Calculated properties

a mean-field microkinetic model on rev-vdW-DF2 (worse than guessing on published processes) gives thermal ALD of Ni on Ni(111) from Ni(iPr-dad)2, then O3, then H2 (doses: 10 Pa for 2 s then 100 Pa for 10 s then 100 Pa for 10 s, with 5 s purges, iPr-dad: 1,4-diisopropyl-1,4-diazabutadiene) (remark: this model missed its lab check; may miss an oxide, with no Hubbard U; the model has no sink for the precursor's carbon, so any that stays limits growth; self-limited growth) a net Ni deposition per ALD cycle at 300 °C of 1.2 atoms/nm² and a net Ni deposition per ALD cycle at 400 °C of 1.1 atoms/nm². a mean-field microkinetic model on rev-vdW-DF2 (worse than guessing on published processes) gives CpNi(allyl)/Si3H8 thermal ALD of NiSi on Ni/Si-terminated NiSi(010), cell axes ordered b < a < c (doses: 10 Pa for 2 s then 100 Pa for 10 s, with 5 s purges) (remark: this model missed its lab check; growth from the precursor alone may be false; the precursor already loosens a ligand as it lands; the model has no sink for the precursor's carbon, so any that stays limits growth; saturation is unsure, as dense layers rebuild the surface; no growth of NiSi, with solid C favoured; that may be false, as this functional puts deposition too far uphill; not yet steady; a gap in growth may be false, as a full layer can jam in the model) a net Ni deposition per ALD cycle at 200 °C of 0.029 atoms/nm² and a net Si deposition per ALD cycle at 200 °C of 0.058 atoms/nm².